aqueous [Fe(C2H7NO)2(H2O)2]²⁺, octahedral, quintet, ligand bound by 2 alcohol OH and 2 amine N, protonated at coordinated alcohol O ×2; ligand, in any protonation state: ethanolamine by ωB97M-V/SMD//B3LYP-D4 with no outer waters => energy of the highest occupied molecular orbital -8.656 eV, LUMO energy (may be a diffuse state) 0.543 eV, Gibbs energy of solvation in a continuum solvent -789.5 kJ mol⁻¹, dipole moment about the center of mass 0.96 D
[Ce(C2H6O2)(H2O)6]³⁺ in aqueous solution, distorted square antiprismatic, doublet, ligand bound by 2 alcohol OH, protonated at coordinated alcohol O ×2; ligand, in any protonation state: ethylene glycol by ωB97M-V/SMD//B3LYP-D4 with no outer waters => energy of the highest occupied molecular orbital -9.407 eV, LUMO energy (may be a diffuse state) 0.210 eV, Gibbs energy of solvation in a continuum solvent -1784.2 kJ mol⁻¹, dipole moment about the center of mass 5.34 D